{"formula": "PtAl2", "sg": "Fm-3m, #225", "case": "fluorite-type structure, under a constant hydrostatic tension of 2 GPa, in tension along [100], other stresses relaxed, stress and strain counted from the hydrostatic state", "xc": "r2SCAN", "remark": "past the first instability in r2SCAN", "dilatation at 55% applied strain in tension [%]": 20.3, "dilatation at 57.5% applied strain in tension [%]": 21.8, "dilatation at 60% applied strain in tension [%]": 23.1}